{"compound": "Mg4RhCu3", "space_group": "P4/mmm, tetragonal", "system": "gold atom occupying a rhodium lattice site, 1 in 4", "method": "PET-OMat-S (machine-learned potential)", "energy of substitution [eV]": -0.1}
{"compound": "211 MAX phase Ti2AlC", "system": "iridium atom occupying an aluminum lattice site, 1 in 8", "method": "HSE06", "energy of substitution [eV]": 0.6}
{"compound": "zinc blende HgSe", "system": "phosphorus atom occupying a mercury lattice site, 1 in 16", "method": "r²SCAN+D3(BJ)", "energy of substitution [eV]": 2.6}
{"compound": "NiAs-type NbS", "space_group": "P63/mmc", "system": "Cl substituting for S, 1 in 18", "method": "PET-MAD-S 1.6 (machine-learned potential)", "energy of substitution [eV]": 1.6}
{"compound": "MgPt5As", "space_group": "P4/mmm", "system": "Si substituting for As, 1 in 4", "method": "r2SCAN", "energy of substitution [eV]": -1.1}
{"compound": "CuAuSn", "space_group": "I4/mmm, tetragonal", "system": "lithium atom occupying a copper lattice site, 1 in 10", "method": "PET-MAD-S 1.6 (machine-learned potential)", "energy of substitution [eV]": -1.0}
{"compound": "In3Ga3As2Sb4", "space_group": "P3m1, trigonal", "system": "aluminum atom occupying an indium lattice site (site 1 of 3), 1 in 9", "method": "r2SCAN", "energy of substitution [eV]": -0.3}
{"compound": "Ta2Nb4CN5", "space_group": "P-6m2, hexagonal", "system": "antimony atom occupying a nitrogen lattice site (site 1 of 3), 1 in 20", "method": "HSE06", "energy of substitution [eV]": 9.9}